Calculated properties

| Crystal | Space group | System | Method | Remark | d(Mo–Mo) (most elongated Mo–Mo bond, tensile strain ε = 37.5%) [Å] |
|---|---|---|---|---|---|
| Mo | Im-3m | under [110] uniaxial tensile stress | r²SCAN | past the first instability in r2SCAN | 3.413 |